First-principles data

| formula | symmetry | system | theory | remark | result |
|---|---|---|---|---|---|
| clean RuAl(110) | - | Cl atom (in ClIn; bonded to In, and to Ru of the surface) of reacted InCl3 (split into ClIn (on Ru) and 2 × Cl (on Al and Ru)), coverage 1.00 per nm² | PBEsol ΔSCF on r²SCAN+rVV10 geometries | not checked against measurements; other products may be lower | core-level Cl 2p3/2 binding-energy shift (relative to Cl bonded to In in gaseous InCl3, after adding the adsorbate-free surface's work function) -2.91 eV |
| gas-phase reaction SiF3 → SiF2 + F | - | - | a collision-limit estimate on r²SCAN-D4//PBE0-D3(BJ) | not checked against measurements | log10 of an upper bound on the high-pressure rate constant in s⁻¹ (200 °C) -34.4; log10 of an upper bound on the high-pressure rate constant in s⁻¹ (300 °C) -25.5; log10 of an upper bound on the high-pressure rate constant in s⁻¹ (400 °C) -19.2 |
| surface reaction acac(ads) + O(ads) → CH3C(O)CHC(CH2)O(ads) + OH(ads) on Cu(111) | - | acac: acetylacetonate | rev-vdW-DF2 | this method missed its lab check; a lower minimum lies just before the saddle | activation barrier from the separately adsorbed reactants 0.46 eV |
| the reaction Ru(dmpd)* + O* → Ru* + CH3C(CH2)CHC(CH3)CH2O* on Ru(10-11) | - | dmpd: 2,4-dimethylpentadienyl | rev-vdW-DF2 | the saddle is only one stage's, and another may be higher; a much lower path may exist; DFT didn't follow the whole path | Ru-C distance in the transition state (breaking bond) 2.17 Å; C-O distance in the transition state (forming bond) 2.06 Å; magnitude of the transition state's imaginary frequency (rigid slab) 343 cm-1; net Bader charge on the adsorbate in the transition state -1.00 e; zero-point correction to the forward barrier -0.06 eV |
| gas-phase dissociation SiMe3(StBu)⁻ (in loosely held pieces) → SiMe3 + StBu⁻ | - | - | ωB97M-V//ωB97X-D3(BJ) | not checked against measurements | dissociation energy at 0 K 1.93 eV |
| amorphous In-Ga-Zn oxide (In:Ga:Zn = 2:2:1) | - | O atom (neighbours Ga at 1.82 Å (which has 4 O), Ga at 1.86 Å (4 O), In at 2.16 Å (4 O); 2.82 Å from the defect) at interstitial H (charge -1; as H on metal; nearest metals In at 1.7 Å, Ga at 2.5 Å, Ga at 2.6 Å, Zn at 3.2 Å and Ga at 3.3 Å) | r²SCAN ΔSCF | not checked against measurements; a learned potential made the glass; usually not the lowest form at this charge; includes a lasting rearrangement of the glass; without the cell's charged background, about 0.2 eV higher per unit of positive charge | core-level O 1s binding-energy shift (relative to its element's mean in the defect-free film) 0.01 eV |
| Ti(0001) whose terrace holds 7.6 F atoms per nm² | - | etch step *TiF + *F → TiF2(g) (the Ti is an adatom, and takes F from the terrace), 1.19 nm² cell | r²SCAN+rVV10 | not checked against measurements; its electronic state is in doubt; r2SCAN+rVV10's magnetism here may be an artefact; the initial surface has a lower form; the open-shell product is less sure | overall barrier (largest rise from any state to a later one, desorption included) 4.26 eV |
| one HCl molecule on free-standing monolayer h-BN with a ten-atom hole (two fused rings) whose 8 rim atoms each carry one H | - | the relaxed defect's two sides differ, and one is called the upper, at the transition state for passing through | r²SCAN+rVV10 | - | harmonic wavenumber of the guest with the sheet held still (highest mode) 2822 cm-1; harmonic wavenumber of the guest with the sheet held still (2nd highest mode) 332 cm-1; harmonic wavenumber of the guest with the sheet held still (3rd highest mode) 285 cm-1; harmonic wavenumber of the guest with the sheet held still (4th highest mode) 142 cm-1 |
| AlN (wurtzite), Zn content 8.33% and Si content 8.33% of cation sites | - | stress-free, one quasi-random Al40Zn4Si4N48 cell, single domain | HSE06 | not checked against measurements | piezoelectric constant e33 1.41 C/m²; piezoelectric constant e31 -0.58 C/m²; piezoelectric constant e15 -0.32 C/m²; piezoelectric constant e31,f of a clamped film -0.98 C/m² |
| rocksalt titanium mononitride | - | P–vacancy pair moving on the N sublattice, path: the lowest for long-range travel | RPBE | a rival form or path lies close; not checked against measurements | lowest principal value of the saddle's elastic dipole less the ground state's orientation average (positive if it expands the crystal) 5.4 eV; middle principal value of the saddle's elastic dipole less the ground state's orientation average (positive if it expands the crystal) 8.3 eV; highest principal value of the saddle's elastic dipole less the ground state's orientation average (positive if it expands the crystal) 20.9 eV |
| first transition state in the aqueous cleavage of the Si-Si bond of Si(OH)F2-SiH3 (a cluster model of silicon) by F⁻ | - | 3 further explicit waters, etchant at 1 mol/L, associative path; at this point: Si-F forms | B3LYP-D4/C-PCM | - | Si-Si distance (bond to the leaving group) 2.327 Å; magnitude of the imaginary frequency 123 cm-1; Si-F distance (forming bond) 2.331 Å; angle between the forming bond and the bond to the leaving group 74 degrees |
| the aqueous cleavage of the Ga-O bond of Ga(OH)F(H2O)-OGa(OH)2(H2O) (a cluster model of Ga2O3) by HCl | - | 3 further explicit waters, etchant at 1 mol/L, its parts already together, a path on which the metal first binds the new group | ωB97M-V/C-PCM//B3LYP-D4 | this method missed its lab check; includes the metal's uptake of water; the metal may hold too few waters; forms with a further bridge, which can be much lower, were left out | Gibbs energy of the reactant complex relative to the separated reactants (25 °C) -47.7 kJ/mol; Gibbs energy of the first transition state relative to the separated reactants (Ga-Cl forms, 25 °C) -15.6 kJ/mol; Gibbs energy of the intermediate relative to the separated reactants (with the bond whole and a new group other than water on the metal, 25 °C) -59.5 kJ/mol; Gibbs energy of the second transition state relative to the separated reactants (Ga-O breaks, 25 °C) -23.8 kJ/mol; Gibbs energy of the product complex relative to the separated reactants (25 °C) -39.3 kJ/mol |
| the gas-phase dissociative electron attachment e⁻ + InMe3(thf) → InMe2(thf) + CH3⁻ | - | thf: tetrahydrofuran | B2GP-PLYP-D3(BJ)//ωB97X-D3(BJ) | not checked against measurements | thermochemical threshold energy at 0 K 2.83 eV |
| gaseous CH3CH(CH3)OH | - | - | ωB97X-D3(BJ) | - | dipole moment 1.70 D |
| reaction Si2* → 2 Si* on Si-terminated TaSi2(10-12) | - | - | rev-vdW-DF2 | not checked against measurements; the surface itself rearranges | reaction energy (each species adsorbed separately) 0.32 eV |
| α-quartz silicon dioxide | P3221 | Re-on-Si substitution, net spin 4 μB at charge -1 and 3 μB at charge -2, in a metastable form at charge -2 | r2SCAN | the spin is unsure; a lower electronic state was found; such values missed their lab check | relaxation energy (charge -1, from the geometry of charge -2) 2.77 eV; relaxation energy (charge -2, from the geometry of charge -1) 1.18 eV |
| aqueous [TiF7]³⁻ | - | pentagonal bipyramidal, singlet | ωB97M-V/SMD//B3LYP-D4 with no outer waters | - | HOMO energy -9.726 eV; LUMO energy (may be a diffuse state) 1.053 eV; continuum solvation energy -1883.6 kJ/mol; dipole moment (about the center of mass) 0.01 D |
| Si(100)-(2×1) with every dimer capped by one OH and one H, the OH groups aligned on one side of the row | - | Hf atom (bonded to 4 I, and to O of the surface) of intact adsorbed HfI4, coverage 0.85 per nm² | r²SCAN+rVV10 | - | shortest bond length Hf-I 2.68 Å; longest bond length Hf-I 2.81 Å; bond length Hf-O (to the surface) 2.17 Å; height above the adsorbate-free surface's top heavy atom 1.9 Å |
| atomic nitrogen adsorbed as a layer on Hf/N-terminated HfN(100) | - | 1.03 nm² cell | RPBE//rev-vdW-DF2 | not checked against measurements; the surface itself rearranges; the program warned about an electronic state; may be far too high, as forms that rebuild the surface were set aside | mean formation energy per adsorbate (5.8 per nm², against N2(g)) 0.68 eV; mean formation energy per adsorbate (7.8 per nm², against N2(g)) 0.79 eV; mean formation energy per adsorbate (9.7 per nm², against N2(g)) 0.83 eV |
| the gas-phase dissociative electron attachment e⁻ + MoO2Cl(NH2) → MoO2Cl⁻ + NH2 | - | - | B2GP-PLYP-D3(BJ)//ωB97X-D3(BJ) | not checked against measurements; a ground state's spin is unsure | thermochemical threshold energy at 0 K 1.75 eV |
| electron-impact fragmentation of ZrF(NH2) gas into the cation Zr(NH2)⁺ and the atomic anion F⁻ | - | - | PBE0-D3(BJ)//ωB97X-D3(BJ) | not checked against measurements; a ground state's spin is unsure | thermochemical threshold energy at 0 K 9.39 eV |
| adsorbate-free CoSi2(111) slab with a Si–Co–Si surface trilayer | - | etch step CCl4(g) → CCl3 (near the surface, with no covalent bond to it) + Cl (on 1 Co and 1 Si) (CCl4 breaking its C-Cl bond), 1.10 nm² cell | r²SCAN+rVV10 | not checked against measurements; the path was followed in a higher electronic state | reaction energy (from the separated reactants to the product) -1.00 eV |
| gas-phase dissociation InMe2(OPh)⁺ → InMe(OPh) + CH3⁺ | - | - | ωB97M-V//ωB97X-D3(BJ) | not checked against measurements | dissociation energy at 0 K 5.34 eV |
| CsCl-type NiAl(110) / one sheet of h-BN / CsCl-type NiAl(110) junction | - | listed from the bottom up, matched at 9:20:9 surface cells, strained by up to 1.6%, each crystal's close-packed rows turned from the last one's by 14° then 14°, taking the sheet's zigzag rows | PBEsol + Landauer transport | the same calculation in r2SCAN missed its lab check on sharp joins of pure metals; an idealized interface; a lower structure may exist | specific resistance 30.4 fΩ m²; mean electron reflection probability 96.9 %; Landauer conductance per area 0.03186 ×10¹⁵ S/m² |
| HfZrO4 | Pc | Y on Zr's site next to interstitial H, polar orthorhombic phase, Hf and Zr in alternate (001) planes, charge 0, C1 symmetry, local vibrational mode: the highest of 3, mainly a stretch of O-H | r2SCAN | - | anharmonic fundamental wavenumber (along this mode alone) 3388 cm-1; anharmonic first-overtone wavenumber 6578 cm-1; anharmonic fundamental wavenumber (with D in place of H) 2502 cm-1; anharmonic H/D wavenumber ratio 1.354; anharmonic change of the wavenumber (from the harmonic one) -5.2 % |
| 3-layer MoSe2 with AbA BcB CaC stacking | - | sites lettered from the bottom, anions in capitals, in an applied vertical field D/ε0, positive upward, atoms held fixed | r²SCAN+rVV10 | not checked against measurements | theoretical band gap at 2 V/nm 0.967 eV |
| amorphous In-Ga-Zn-O (In:Ga:Zn = 4:2:3) | - | O atom (bonded to 1 In and 2 Ga; 3.23 Å from the defect) at an O vacancy holding two H (charge 0; as two H on metals; the missing O was bonded to 4 In; nearest metals In at 2.1 Å, In at 2.2 Å, In at 2.6 Å, In at 2.6 Å and In at 3.3 Å) | r2SCAN | not checked against measurements; a learned potential made the glass; with the core hole its sign may differ | initial-state O 1s binding-energy shift (relative to its element's mean in the defect-free film) -0.30 eV; initial-state O 1s binding-energy shift (relative to the same atom without the defect) -0.26 eV |
| baddeleyite-type hafnium dioxide | - | C-on-O substitution neighboring a Sc-on-Hf substitution, charge +3, at a 3-fold site of O, C1 symmetry | HSE06 at r²SCAN's lattice | - | mean distance from C to 2 O neighbours (for the defect's C) 1.320 Å |
| reaction Ni(CH2CHCH2)(Cp)* → Ni(CH2CHCH2)* + (Cp)* on Ni-terminated δ-Ni2Si(100) (axes b < a < c) | - | - | harmonic transition-state theory on r²SCAN+rVV10//rev-vdW-DF2 | the same calculation in rev-vdW-DF2 missed its lab check on barriers; the saddle has no imaginary mode on a rigid slab | log10 of the forward rate constant in s⁻¹ (200 °C) 11.0; log10 of the forward rate constant in s⁻¹ (300 °C) 11.4; log10 of the forward rate constant in s⁻¹ (400 °C) 11.7; log10 of the backward rate constant in s⁻¹ (300 °C, per site at unit coverages) 9.5; log10 of the reaction probability per collision from the gas (300 °C) 0.0 |
| GaAl7N8 | Cm | Na on Al's site, an ordered alloy, on the 2a site with 4 N neighbours at a mean 1.90 Å | DD-RSH-CAM | a lower state may be missing | emission width at 300 K (electron capture at charge -1) 0.58 eV |
| elementary step MoO2Cl2* → MoOCl2* + O* on O-covered Mo(110) with 6.2 preadsorbed O atoms per nm² | - | 1.12 nm² cell | rev-vdW-DF2 | this method puts whole depositions too far uphill; the layer rearranges into a higher form than its reference, and a lower one may exist; an adsorbed state may be short-lived; it may split as it lands | reaction energy (each species adsorbed separately) 0.02 eV |
| rutile cell of 8 TiO2 formula units with 1 Ti replaced with Gd and 1 H inserted interstitially | - | lowest arrangement found, stress-free, space group P1, the ideal rutile cell's axes a ≤ b | PBEsol | not checked against measurements | lattice constant a 4.668 Å; lattice constant b 4.790 Å; lattice constant c 3.021 Å; volume per formula unit 33.69 Å³; largest deviation of a cell angle from 90° 4.1 degrees |